Calculated properties

inverse Heusler Mn2CoSi
functional: RPA@PBEsol
remark: doubtful: it includes the strain energy of another functional's geometry
ΔEf: -0.30 eV per atom

tetragonal Zr2TaSb (P4/mmm)
functional: PET-MAD-S 1.6 (machine-learned potential)
atomic volume: 21.2 A^3/atom

Hf3Sn (Pm-3n)
functional: DFT (r2SCAN)
lattice constant a: 5.569 Å
crystal density: 12.58 g/cm^3
mean nearest-neighbour distance: 2.867 Å
mean Hf–neighbor distance (14 nearest neighbors): 3.236 Å

orthorhombic ordered BaAg2ZnSi0.5Ge0.5 (Pmm2), superlattice with 1/1 periodicity
functional: M11-L
density of states N(E) averaged over approximately EF ± 0.4 eV: 0.353 states/eV per atom